At the r2SCAN with half a core hole level, an O atom (neighbours Zn at 1.87 Å (which has 4 O), Zn at 1.92 Å (5 O), Zn at 1.92 Å (4 O), Zn at 2.08 Å (5 O)) in a-Ga-Zn-O (cation ratio Ga:Zn = 1:5) (quenched structure 4, no defects, broadening of 1 eV, energy axis shifted so the ZnO peak matches experiment) (remark: not checked against measurements; a learned potential made the glass) shows a peak cross-section of the O K-edge absorption (1st of 3 peaks) of 1.19 Mb, a peak cross-section of the O K-edge absorption (2nd of 3 peaks) of 0.67 Mb and a peak cross-section of the O K-edge absorption (3rd of 3 peaks) of 0.63 Mb.